When IrFeBaP2 in I-4m2, tetragonal is calculated with r2SCAN, the mean Ba Bader volume is 25.7 Å³, the mean Fe Bader volume is 11.6 Å³, the mean Ir Bader volume is 20.1 Å³ and the mean P Bader volume is 20.4 Å³.

When C10H12FeN6O2PdS4 in P-1, triclinic is calculated with r2SCAN+rVV10, the ⟨q_Bader⟩(S) is 0.30 e.

When IrNi2Sc in P4/mmm, tetragonal is calculated with r2SCAN, the saturation magnetic polarisation J_s is 0.21 T and the spin polarization at E_F is -31 %.

We ran r2SCAN+rVV10 on La3As2S in Immm, orthorhombic and found that its DOS at the Fermi level is 0.30 per eV per atom.

When NbBa2Li3N4 in C2/c, monoclinic is calculated with r2SCAN shifted to the HSE06 gap, the threshold energy for direct absorption of 1 per micrometer is 3.58 eV, the calculated offset of the absorption onset above the band gap is 0.16 eV, the threshold energy for direct absorption of 10 per micrometer is 3.71 eV, the direct-transition absorption coefficient α(589 nm) is 0.00 per μm and the maximum theoretical PV efficiency for a 0.5-micrometer-thick absorber (direct absorption only) is 0.9 %.

When La2ScNi3Ge4 in P-4m2 is calculated with r2SCAN, the 450 nm reflectance is 45 %, the 550 nm reflectance is 44 %, the 633 nm reflectance is 46 % and the 650 nm reflectance is 47 %.

When IrNbSi in Pnma, orthorhombic is calculated with r2SCAN, the ⟨q_Bader⟩(Nb) is 1.30 e, the ⟨q_Bader⟩(Ir) is -1.78 e and the ⟨q_Bader⟩(Si) is 0.47 e.

When 1T-Ta2CS2 in P-3m1 is calculated with HSE06, the calculated band gap is 0.00 eV.